| crystal | space group | functional | result |
|---|---|---|---|
| Ba2BiGe3Zn4 | P-4m2 | r2SCAN | unscreened Drude plasma frequency ħω_p 4.71 eV; minimum unscreened plasma energy over polarizations 1.15 eV; lowest bulk plasmon energy 12.04 eV; solar absorptance αs (opaque) 44 %; T_lum (film thickness 10 nm) 19 %; hyperbolic bandwidth 0.71 eV |
| As2CeGdNi2 | P-3m1 | r2SCAN | ΔEf -1.14 eV per atom |
| CdF5Sc | C2/c | r2SCAN | average QTAIM atomic volume of Cd 14.4 Å³; average QTAIM atomic volume of Sc 8.1 Å³; average QTAIM atomic volume of F 16.3 Å³ |
| F8Np2Tl | C2/m | r2SCAN | cell volume per atom 15.9 Å3/atom |
| BaPt2Zn3 | Cmcm | r2SCAN | elastic constant C44 50.6 GPa; elastic constant C55 28.2 GPa; elastic constant C66 17.0 GPa |
| Ca6P3F | Cmc21 | r²SCAN+rVV10 | Ca 3d PDOS at EF (states/eV/Ca atom) 0.34; P 3p PDOS at EF (states/eV/P atom) 0.11; F 2p PDOS at EF (states/eV/F atom) 0.023 |
| O6Rb2Se2Sr | R-3m | r2SCAN | electron effective mass in the ab plane 1.5 mₑ; electron effective mass along [001] 8.7 mₑ |
| AgPSe4 | C2/c | r²SCAN+rVV10 | me* 1.20 mₑ |
| SrNi(PO4)2 | C2/m | r²SCAN+U shifted to the HSE06 gap | theoretical blueshift of the absorption onset from the bandgap 0.43 eV; direct absorption edge (α = 10 μm⁻¹) 2.63 eV; absorption coefficient at 589 nm from direct transitions 0.00 per μm; theoretical maximum power conversion efficiency of a 0.5 μm thick solar cell from direct absorption 10.4 % |
| Ba6Ge2NO | P21/c | r²SCAN+rVV10 | magnetic moment 0.00 μ_B/atom |
| O7P2RbV | P21/c | r²SCAN+U | elastic constant C44 30.2 GPa; elastic constant C55 37.0 GPa; elastic constant C66 67.3 GPa; elastic constant C15 0.8 GPa; elastic constant C25 6.8 GPa; elastic constant C35 -1.6 GPa |
| ZrReSi | P-62m | r2SCAN | elastic constant C11 407 GPa; elastic constant C12 138 GPa; elastic constant C13 143 GPa; elastic constant C33 334 GPa; elastic constant C44 165 GPa |